formula  symmetry  method  highest vibration at Γ, with the longitudinal shift [cm⁻¹]
HfW2O8  C2/m, no. 12  DFT-r2SCAN  1034